Computed values

Task: estimate the r²SCAN+rVV10 result for a film of Rh2P(110) [Fm-3m] on MgAl2O4(110) [Fd-3m] (remark: this method failed a lab check: work of separation).
Answer: interfacial work of separation 1.17 J/m2